Calculated properties

Ta3NbW2Cu2 in Pmm2, #25; HSE06 hybrid DFT; cell volume per atom 16.0 Å3/atom
Bi3SbSe2Te4 in Pm, #6, +2% biaxial strain parallel to (010), zero out-of-plane strain; PBEsol+D3(BJ); theoretical bandgap 0.27 eV
half-Heusler TiNiGe; SevenNet-l3i5 (machine-learned potential); bulk modulus B0 170 GPa
SrAgAs in P6_3/mmc, #194; r2SCAN meta-GGA; Voigt–Reuss–Hill shear modulus 34.73 GPa; Young's modulus (Voigt–Reuss–Hill average) 86.04 GPa; ΔE (vs. P-6m2 phase) -50.89 meV per atom; Poisson's ratio (Hill) 0.239; polycrystalline P-wave velocity 4.104 km/s; aggregate shear-wave velocity VS 2.404 km/s
Y3Ni3Zn2N2 in R-3m, #166; DFT (PBEsol); cell volume per atom 15.3 Å3/atom
Ca2SrAl2As4 in C2/m, #12; DFT-LDA; mean density of states in a window of roughly ±0.2 eV centred on EF 0.027 states/eV per atom
Au4CuIn4 in I-42m; DFT (PBEsol); cell length a 5.672 Å; lattice constant c 11.18 Å; crystal density 12.10 g/cc; mean nearest-neighbour (NN) spacing 2.598 Å
Ta2NbReSe8 in Pmm2, #25; r2SCAN+rVV10; crystal density 8.107 g/cc; mean nearest-neighbour (NN) spacing 2.558 Å; cell length a 3.395 Å; b-axis lattice constant 13.02 Å; lattice constant c 5.897 Å; average Re-site bond length (6 nearest neighbors) 2.537 Å